Simulation summary

At the hybrid DFT (HSE06) level, Na_Pb in massicot (plumbous oxide) (1 in every 16 substituted) shows a largest spin moment on one atom of 0.147 μB. According to HSE03, an Y2NiF8(110) slab in C2/m (16.5 Å thin film) has a net moment of 0.2 μB/atom.